Simulation summary

Calculations on Zr2Pt6B (space group Fm-3m) with SCAN (remark: doubtful: it includes the strain energy of another functional's geometry) yield a formation energy per atom of -0.89 eV/atom.
With SevenNet-l3i5 (machine-learned potential), we obtain for Lu5Se4O (space group I4/mmm) a formation energy per atom of -1.71 eV/atom.
With DFT (PBEsol), we obtain for Y8Te3Se (space group Amm2) a formation energy per atom of -0.95 eV/atom.
Calculations on Zn4SeSTe2 (space group Aem2) with DFT (r2SCAN) yield a formation energy per atom of -0.71 eV/atom.
Calculations on Fe2Se3 (space group R-3c) with DFT-LDA (remark: doubtful: it includes the strain energy of another functional's geometry) yield a formation energy per atom of -0.37 eV/atom.
With PET-OMat-S (machine-learned potential), we obtain for WTi2SiC4 (space group P3m1) a formation energy per atom of 0.04 eV/atom.
With DFT (r2SCAN), we obtain for Y6CSb2S3 (space group C2/m) a formation energy per atom of -1.68 eV/atom.
With DFT (r2SCAN), we obtain for Cu3Ni2 (space group P-3m1) a formation energy per atom of 0.30 eV/atom.
Calculations on NiAgPt5 (space group R3m) with DFT (PBEsol) yield a formation energy per atom of 0.03 eV/atom.
With PET-OMAD-S (machine-learned potential), we obtain for Sc3ZrIn2C2 (space group P-3m1) a formation energy per atom of -0.65 eV/atom.
Calculations on PtNiF2 (space group R-3m) with r2SCAN+rVV10 yield a formation energy per atom of -1.19 eV/atom.
Calculations on Hf3NbAl12 (space group Im-3m) with OFR2 (remark: doubtful: it includes the strain energy of another functional's geometry) yield a formation energy per atom of -0.36 eV/atom.
Calculations on HgTlAsSe (space group R3m) with hybrid DFT (HSE06) (remark: doubtful: it includes the strain energy of another functional's geometry) yield a formation energy per atom of -0.14 eV/atom.
Calculations on LaCrSe3 (space group R-3) with DFT (PBEsol) yield a formation energy per atom of -1.17 eV/atom.
With SCAN, we obtain for Ge2Sn2SeTe3 (space group C2/m) (remark: doubtful: it includes the strain energy of another functional's geometry) a formation energy per atom of -0.14 eV/atom.
Calculations on BiSbOS2 (space group P4/nmm) with r2SCAN+D3(BJ) yield a formation energy per atom of -0.77 eV/atom.